Computed values

Formula  Symmetry  System  Method  Remark  Result
Si(111) with one H on each top Si atom  -  etch step (*Si)SiBr3 → *SiBr + SiBr2(g) (SiBr2 leaving), 1.15 nm² cell  ωB97M-V//r²SCAN+rVV10 with a CCSD(T) cluster correction  not checked against measurements  ΔE to the adsorbed final state, prior to desorption 1.46 eV
bare (111)-oriented iridium surface  -  C atom (in C14H17Ru; bonded to H, 2 C and Ru, and to Ir of the surface) of the adsorbed product of the step Ru(EtCp)2 → C14H17Ru* + H* (Ru(EtCp)2 dissociates at a C-H bond of an ethyl's CH3), coverage 0.98 per nm²  PBEsol ΔSCF on r²SCAN+rVV10 geometries  not checked against measurements; the product may have lower forms  shift in carbon 1s binding energy from that of carbon bonded to H, 2 C and Ru in gaseous bis(ethylcyclopentadienyl)ruthenium, 1.43, 1.43 and 2.18 Å from its non-hydrogen neighbors, once the adsorbate-free surface's work function is added 0.38 eV
isolated neutral Ca–Y atom pair  -  lowest electronic state found, head-on collision, by centre-of-mass energy  scalar-relativistic ωB97M-V  not checked against measurements  closest-approach distance at 1 eV 2.563 Å; closest-approach distance at 3 eV 2.127 Å; closest-approach distance at 10 eV 1.727 Å; closest-approach distance at 30 eV 1.409 Å; closest-approach distance at 100 eV 1.081 Å; closest-approach distance at 300 eV 0.818 Å
monoclinic hafnium(IV) oxide  P21/c, No. 14  iron interstitial, charge +1, spin 3/2, about Ci symmetry, nucleus: Fe with 4 O at 2.01 to 2.04 Å and 2 Hf at 2.48 Å, part of the defect and with the most spin  r²SCAN on HSE06 geometries  -  N↑ − N↓ in the atom's Voronoi cell 2.891 electrons
gas-phase reaction AgH → Ag + H  -  -  PBE0-D3(BJ)  -  R(Ag-H_LG) in the reactant, LG = leaving group 1.624 Å; overall Wiberg-Mayer bond order between the leaving ligand and the rest of the complex 0.94; k_rel (relaxed force constant) of the bond undergoing dissociation 182 N/m; net Bader charge on the leaving group in the reactant -0.18 e; electronic dissociation energy to unrelaxed fragments 221 kJ mol⁻¹
CH3C(CH2)CH3 adsorbed on the Mo/N-terminated (001) surface of β-Mo2N  -  -  rev-vdW-DF2  -  adsorption-induced change in zero-point energy -0.02 eV; net QTAIM charge on the adsorbate -0.43 e; work function change upon adsorption at one adsorbate per 1.08 nm² -0.41 eV; highest-frequency harmonic mode of the adsorbate 3068 cm^-1
an extra H atom in amorphous Ru50Ta50  -  in one cell, at the highest saddle of the easiest endless path, with nearby atoms Ta 1.79, Ta 1.81, Ta 1.82 Å away  r2SCAN  a learned potential made the glass  Bader charge on H -0.63 e; approximate partial atomic volume of hydrogen 3.4 Å3; maximum host-atom displacement d_max (found for tantalum) 0.11 Å
aqueous GeH(GeH3)2–H + H2O reaction (Ge–H cleavage, germanium cluster model)  -  6 further explicit waters, in pure water, direct path with no adduct  ωB97M-V/SMD//B3LYP-D4  this method missed its lab check  G(reactant complex) − G(separated reactants) at 25 °C 19.7 kJ mol⁻¹; ΔG(separated reactants → TS) at 25 °C for Ge–H rupture accompanied by Ge–O formation and H transfer 192.5 kJ mol⁻¹; free energy of the product complex with respect to the isolated reactants at 25 °C 21.4 kJ mol⁻¹
gaseous GaFBr2  -  name: dibromofluorogallium  ωB97M-V without VV10//ωB97X-D3(BJ)  -  molecular dipole moment 1.24 D
the gas-phase dissociation RuCpCl → RuCl + Cp  -  -  PBE0-D3(BJ)//ωB97X-D3(BJ)  not checked against measurements  bond cleavage energy at 0 K 4.28 eV
gas-phase ion-pair formation e⁻ + SiF3(NEt2) → SiF3⁻ + NEt2⁺ (rearranged) + e⁻  -  -  PBE0-D3(BJ)//ωB97X-D3(BJ)  not checked against measurements  minimum energy thermochemically required for the reaction at 0 K 7.17 eV
HCl/RhAl(110) with mixed Al/Rh termination  -  -  detailed balance with unit sticking on r²SCAN+rVV10//rev-vdW-DF2  the same calculation in rev-vdW-DF2 missed its lab check on binding energies; some starts fell apart, so it may be short-lived  log₁₀ of the desorption rate coefficient in s⁻¹ at 200 °C 11.2; log₁₀ of the desorption rate coefficient in s⁻¹ at 300 °C 11.6; log₁₀ of the desorption rate coefficient in s⁻¹ at 400 °C 11.8
dissociative electron capture by gaseous NiF2 to give NiF⁻ and atomic fluorine  -  -  ωB97M-V//ωB97X-D3(BJ)  not checked against measurements; a ground state's spin is unsure; an electronic state is unsure  minimum energy thermochemically required for the reaction at 0 K 3.59 eV
reaction CoCl2* + Al* → AlCl* + CoCl* on the Co(0001) surface  -  -  r²SCAN+rVV10//rev-vdW-DF2  this method puts whole depositions too far uphill  Δ_rE for separately adsorbed species -0.74 eV
gaseous CF3CH2CHF2  -  name: 1,1,1,3,3-pentafluoropropane  ωB97X-D3(BJ)  -  minimum C-F bond length 1.340 Å; greatest internuclear distance among the carbon–fluorine bonds 1.360 Å; C–H bond length 1.091 Å; bond length d_C–C 1.516 Å
α-aluminum(III) oxide  -  arsenic at the oxygen position, charge 0, spin 1/2, about C2 symmetry, nucleus: O with 4 Al at 1.86 to 2.05 Å, 2.74 Å from the atom with the most spin, mean of 2 alike  r²SCAN on HSE06 geometries  -  ¹⁷O quadrupole coupling constant 3.38 MHz; N↑ − N↓ in the atom's Voronoi cell 0.032 electrons
unimolecular decomposition CoI⁻ → Co⁻ + I in vacuum  -  -  ωB97M-V//ωB97X-D3(BJ)  not checked against measurements; includes a large, rough spin-orbit shift; a ground state's spin is unsure  ΔE_diss(0 K) 3.37 eV
a Ge dangling bond (backed by two O and one Ge) near the interface of GeO2 on Ge(001) (model 2)  -  1.2 Å into the amorphous GeO2 from interface 1  HSE06  one site in one model; a metastable level; this method missed its lab check  E_t − E_v (+1/0), Ge 0.62 eV; E_C − E_t (+1/0, Ge) 0.05 eV; (+1/0) charge transition level above the VBM of amorphous GeO2 3.86 eV; separation between the amorphous GeO2 conduction-band edge and the +1/0 trap level, E_C − E_t 1.33 eV; E_t − E_v (0/-1), Ge 0.38 eV; E_C − E_t (0/-1, Ge) 0.28 eV
gaseous ZrOI2  -  name: diiodooxozirconium  r²SCAN-D4//ωB97X-D3(BJ)  not checked against measurements; probably a little low, as the bonds to iodine come out too short  vertical electron affinity 2.11 eV; VDE (anion) 2.35 eV
Al(CH3CH(CH2)CH3)3Cl* → Al(CH3CH(CH2)CH3)2Cl* + CH3CH(CH2)CH3* on the Al/Ir-terminated IrAl(110) surface  -  -  rev-vdW-DF2  this method missed its lab check; a bond is so stretched that an adsorbate may be little more than its pieces; the path may not begin at the reactant's pose; DFT didn't follow the whole path  activation energy (E_a) relative to the adsorbed reactant state 0.16 eV
amorphous InGaZnO4 (cooled at 270 K/ps)  -  O atom (neighbours In at 2.05 Å (which has 5 O), In at 2.05 Å (5 O), In at 2.10 Å (6 O)), defect-free, quenched sample 1, 1 eV broadening, energy scale calibrated to ZnO's measured peak  r²SCAN with half a core hole  not checked against measurements; a learned potential made the glass  O K-edge absorption cross section at the 1st of 4 peaks 0.68 Mb; O K-edge absorption cross section at the 2nd of 4 peaks 0.91 Mb; σ_abs at the 3rd of 4 O K-edge peaks 0.80 Mb; O K-edge XAS peak cross-section (peak 4 of 4) 0.57 Mb
Si0.5Ge0.5(100)-(2×1), with one H on each dimer atom  -  etch step (*Si)GeH3 → *SiH + GeH2(g) (GeH2 leaving; once the site has reacted with 2 H2), at the Ge that starts bonded to H at 1.53, H at 1.53, H at 1.54 and Si at 2.39 Å, whose 1.53 Å bond breaks, whose 2.39 Å bond breaks, 1.22 nm² cell  r²SCAN+rVV10  one random arrangement of the alloy; the saddle covers only part of the step  zero-point correction to the activation barrier -0.07 eV
bare TiN(100) versus amorphous SiO2 with 4.1 OH per nm²  -  initial uptake of MoCl5 after the inhibitor methanethiol (100 Pa; a layer with a one-molecule gap in each cell wherever it stays), precursor at 10 Pa  transition-state theory on optB88-vdW//r²SCAN+rVV10 (no better than guessing on published processes)  r2SCAN+rVV10 missed its lab check on sticking probabilities; first steps on ideal surfaces, not a film's selectivity; one patch of a glass that a learned potential made; the slab has a lower form; this approach missed its lab check on selectivity; uptake on SiO2 may be too low; uptake on TiN(100) is rough  log10(rate on TiN(100) / rate on SiO2) at 250 °C -0.1
adsorbate-free β-Ga2O3(010)  -  surface Ga atom (bonded to 3 O, and to O of the adsorbate; 0.1 Å below the adsorbate-free surface's top heavy atom) beside reacted hexafluoroacetylacetone (enol) (split into C5HF6O2 (on Ga and O) and H (on O)), coverage 0.73 per nm²  r²SCAN ΔSCF on r²SCAN+rVV10 geometries  its lab check passed, but had no case like this; the surface is metastable, as it has a lower form; other products may be lower  Ga 2p3/2 chemical shift referenced to the substrate's own Ga 2p3/2 line 0.33 eV; initial-state term of ΔE_B(Ga 2p3/2) relative to the substrate line 0.19 eV; final-state term of ΔE_B(Ga 2p3/2) relative to the substrate peak 0.14 eV
aqueous cleavage of the Si-O bond of Si(OH)-O at a corner of the prism Si6O9, on the edge between its two triangles, whose other corners bear H (a cluster model of SiO2) by HF with H3O⁺  -  3 further explicit waters, etchant at 1 mol/L, its parts already together, an alternative to the lowest path found, associative path  ωB97M-V/C-PCM//B3LYP-D4  this method missed its lab check  overall free-energy barrier ΔG‡ (25 °C, largest climb from the reactants or any earlier minimum) 77.2 kJ mol⁻¹
Au⁻ + C2H4 channel in DEA to Au(C2H4) in the gas phase  -  -  B2GP-PLYP-D3(BJ)//ωB97X-D3(BJ)  not checked against measurements  minimum energy thermochemically required for the reaction at 0 K -1.59 eV
SiO2 on Si0.5Ge0.5(001) strained to Si  -  O atom (bonded to 2 Si at 1.60 Å with an angle of 164°; 5.5 Å from the defect's centre; 3.6 Å into the amorphous SiO2 from the interface) at interstitial H (charge +1; 4.8 Å into the amorphous SiO2 from the interface) in a stack  HSE06 ΔSCF  atoms' shifts narrowly missed their lab check; one small model of the interface; the alloy is an ordered stand-in  O 1s core-electron binding energy shift (ΔCEBE), zeroed at the interior average of the amorphous SiO2 film without the defect 0.52 eV
amorphous SiO2 with 4.1 OH per nm²  -  reaction C2H5O* + H2 → EtOH + H* at a full inhibitor layer of ethanol (bound by EtOH + OH* → C2H5O* + H2O; 3.4 per nm²), 1.45 nm² cell  rev-vdW-DF2//r²SCAN+rVV10  r2SCAN+rVV10 missed its lab check on layers' densities and losses; one patch of a glass that a learned potential made; the saddle covers only part of the step; the slab has a lower form  activation barrier relative to the adsorbed state 2.21 eV; apparent activation energy relative to the separated reactants 2.09 eV
Al substituting for Ni at the Σ3 (111)[1-10] symmetric tilt grain boundary in CsCl-type NiAl  -  1.76 solute atoms per nm²  r²SCAN + Landauer transport  this method missed its lab check on pure metals' clean boundaries; may not be converged  segregation-induced change in GB specific resistance 0.068 fΩ m²; Sharvin-corrected specific resistance 0.768 fΩ m²; R̄ 45.3 %; G/A (Landauer) 0.5907 ×10¹⁵ S/m²
polar o-Hf0.5Zr0.5O2 with 9.38% of the cations replaced by Ca and 4.69% of the O sites left vacant as compensation  -  stress-free, one quasi-random Zr15Hf14Ca3O61 cell  r²SCAN+rVV10  a more distorted form of the stress-free polar phase is lower  cell volume per cation 34.09 Å3; average anion off-centring along the polar direction, relative to the fluorite sites 0.215 Å
MgCl2 (10-14) surface  -  reaction Mg(CF3COO)* + Cl* → Mg vacancy + MgCl(CF3COO)(g) at a top Mg atom (originally bonded to 5 Cl), 1.56 nm² cell  rev-vdW-DF2//r²SCAN+rVV10  not checked against measurements  E_des of the etch product 2.95 eV
tetragonal (P42/nmc) ZrO2 with La on 6.25% of the cation sites, Si on 3.12% of the cation sites and compensating vacancies on 1.56% of the O sites  -  stress-free, one quasi-random Zr29La2SiO63 cell  PBEsol  not checked against measurements  pseudocubic short-axis length 5.107 Å; intermediate pseudocubic lattice parameter 5.107 Å; pseudocubic long-axis length 5.174 Å